First-principles data

We ran r2SCAN meta-GGA on orthorhombic Mg5Rh6In in Immm and found that its real relative permittivity (n² − k²) at 633 nm is -4.6 and its Im(ε) at 633 nm is 13.